Formula & System & Method & Remark & Result \\
\hline
Hf0.5Zr0.5O2 (polar orthorhombic Pca2₁) doped with Ni on 6.25% of the cation sublattice and charge-balanced by vacancies on 3.12% of O sites & unstressed, one Hf15Zr15Ni2O62 SQS, uniform polarization inversion, SA-type oxygen displacement across the cation planes, Pbcm structure on the path & r2SCAN+rVV10 & this method missed its lab check; real films switch at far lower fields & intrinsic Ec from the steepest slope of the path (forward) 25.3 MV/cm; intrinsic coercive field from the maximum slope of the switching path, backward 14.6 MV/cm \\
S + Ru system (two neutral atoms in free space) & lowest electronic state found, classical scattering, repulsive part of the potential, vs. center-of-mass energy & scalar-relativistic r2SCAN & not checked against measurements & diffusion cross-section Q⁽¹⁾ at E = 100 eV 3.64 Å²; diffusion cross-section Q⁽¹⁾ at E = 300 eV 2.32 Å²; diffusion cross-section Q⁽¹⁾ at E = 1000 eV 1.20 Å²; diffusion cross-section Q⁽¹⁾ at E = 3000 eV 0.581 Å² \\